Simulation summary

clean Si(001)-(2×1), reaction SiH2I2(g) → SiH2I* + I* (dissociative adsorption; the two halves go to neighbouring atoms of two dimers in one row) at whichever two nearby dimer atoms give the lowest path (bare Si and bare Si), 2.36 nm² slab cell / transition-state theory on r2SCAN+rVV10 (remark: this method missed its lab check on barriers; a lower path may exist; a state with two lone dangling bonds may have a lower, spin-polarized form) / log rate (base 10, s⁻¹ per free site) with the gas at 1 Torr as the initial state, at 400 °C 4.3 / log rate (base 10, s⁻¹ per free site) with the gas at 1 Torr as the initial state, at 600 °C 3.5 / log rate (base 10, s⁻¹ per free site) with the gas at 1 Torr as the initial state, at 800 °C 3.0 / log rate (base 10, s⁻¹ per free site) with the gas at 1 Torr as the initial state, at 1000 °C 2.7 / log10 k_ads→TS (k in s⁻¹) at 400 °C 11.1 / log10 k_ads→TS (k in s⁻¹) at 600 °C 11.4